First-principles data

Q: What does LDA (VWN) give for Zn2SbTe (space group P-6m2)?
A: The density of electronic states g(E) within roughly 0.2 eV on either side of the Fermi level is 0.401 states/eV per atom.

Task: estimate the DFT-r2SCAN result for ScSbTe (space group P4/nmm) (on the lattice of ScSbSe).
Answer: density of electronic states g(E) within roughly 0.2 eV on either side of the Fermi level 0.359 states/eV per atom, orientationally averaged unscreened plasma frequency 5.022 eV, ab-plane unscreened plasma frequency 5.980 eV, free-carrier plasma energy in the c direction 2.039 eV, bulk resistivity × MFP, directional mean 16.59 10⁻¹⁶ Ω m² and in-plane ρλ product 11.90 10⁻¹⁶ Ω m²

Task: estimate the WC result for SnGe7 (space group I-42m).
Answer: density of electronic states g(E) within roughly 0.2 eV on either side of the Fermi level 0.035 states/eV per atom

Q: What does DFT-PBEsol give for ZrFeRhGa (space group F4̄3m)?
A: The density of electronic states g(E) within roughly 0.2 eV on either side of the Fermi level is 0.158 states/eV per atom, the Fermi-surface average of vF is 2.880 10⁵ m/s, the Hill shear modulus is 90.59 GPa, the VRH Young's modulus is 235.8 GPa, the elastic tensor component C11 is 312.6 GPa and the elastic tensor component C12 is 141.0 GPa.

Task: estimate the MS-PBEl result for CrIrTe (space group Cmcm) (+1.2% shear strain between [010] and [001]).
Answer: density of electronic states g(E) within roughly 0.2 eV on either side of the Fermi level 0.353 states/eV per atom

Q: What does vdW-DF3-opt1 give for ZnNi4AlP (space group P4/mmm)?
A: The density of electronic states g(E) within roughly 0.2 eV on either side of the Fermi level is 0.666 states/eV per atom.

Task: estimate the OFR2 result for tetragonal VIr (+0.5% biaxial strain in the (100) plane).
Answer: density of electronic states g(E) within roughly 0.2 eV on either side of the Fermi level 1.083 states/eV per atom, Fermi-surface average of vF 4.436 10⁵ m/s, energy relative to the unstrained structure 1.126 meV atom⁻¹ and mean in-plane stress σ∥ (positive = tensile) 2.892 GPa

Task: estimate the HSEsol result for 2H-tantalum(IV) sulfide (-3% biaxial strain in the (0001) plane).
Answer: density of electronic states g(E) within roughly 0.2 eV on either side of the Fermi level 0.583 states/eV per atom

Task: estimate the DFT-HSE06 result for Hf₃Ga (space group Pm3̄n).
Answer: density of electronic states g(E) within roughly 0.2 eV on either side of the Fermi level 0.624 states/eV per atom

Q: What does DFT (LDA) give for CdPt₂Si₂ (space group C2/m) (on the lattice of MgPt2Si2)?
A: The density of electronic states g(E) within roughly 0.2 eV on either side of the Fermi level is 0.331 states/eV per atom.

Task: estimate the MS2 result for ordered Ge₀.₂₅Sn₀.₆₂₅Si₀.₁₂₅ (space group Cmm2) (+1.5% biaxial strain in the (001) plane).
Answer: density of electronic states g(E) within roughly 0.2 eV on either side of the Fermi level 0.092 states/eV per atom

Task: estimate the optPBE-vdW result for Y₂Au₂Ga (space group Cmmm).
Answer: density of electronic states g(E) within roughly 0.2 eV on either side of the Fermi level 0.652 states/eV per atom